r2SCAN meta-GGA gives Cu5In in C2/m (+3% biaxial strain in the (001) plane, other dimensions held) (remark: doubtful: two programs disagree under PBEsol) a strain energy per atom of 20.59 meV atom⁻¹.

SevenNet-l3i5 (machine-learned potential) gives rock-salt CaO in Fm-3m (+1.6% biaxial strain in the (111) plane) a strain energy per atom of 4.810 meV atom⁻¹ and a ⟨σ∥⟩ (tension positive) of 3.328 GPa.

DFT-LDA gives Ca3GaO in Pm-3m (-0.8% biaxial strain in the (001) plane) (remark: doubtful: the k-mesh, or the interpolation on it, may be too coarse) a strain energy per atom of 1.116 meV atom⁻¹ and a ⟨σ∥⟩ (tension positive) of -0.822 GPa.

HSE06 hybrid DFT predicts that Sc3NiCu2 in Cmmm (-3% biaxial strain in the (001) plane) (remark: doubtful) has a strain energy per atom of 15.10 meV atom⁻¹.

r2SCAN meta-GGA predicts that CdZn3Se2Te2 in Cm (+3.6% biaxial strain in the (001) plane, other dimensions held) has a strain energy per atom of 24.10 meV atom⁻¹ and a ⟨σ∥⟩ (tension positive) of 3.651 GPa.

r2SCAN meta-GGA gives Cu2B2S3Se in C2 (+2% biaxial strain in the (001) plane, other dimensions held) a strain energy per atom of 9.613 meV atom⁻¹ and a ⟨σ∥⟩ (tension positive) of 5.004 GPa.

vdW-DF2 predicts that ilmenite-type NaNbO3 in R-3 (-1% biaxial strain in the (0001) plane) has a strain energy per atom of 2.380 meV atom⁻¹ and a ⟨σ∥⟩ (tension positive) of -2.666 GPa.

r2SCAN meta-GGA gives 33R-SiC in R3m (-1.5% biaxial strain in the (0001) plane) a strain energy per atom of 9.384 meV atom⁻¹ and a ⟨σ∥⟩ (tension positive) of -9.986 GPa.